Computed values

KNa5O3 (P4/nmm), ion: Na, by: vacancy | the learned potential PET-MAD (on structures that it relaxed and DFT didn't) | Na vacancy migration barrier from a machine-learned potential 0.22 eV
natrite (soda ash), ion: Na, by: vacancy | the learned potential PET-MAD (on structures that it relaxed and DFT didn't) | Na vacancy migration barrier from a machine-learned potential 0.51 eV | activation energy for sodium migration in all three dimensions by the vacancy mechanism, from a machine-learned interatomic potential 0.62 eV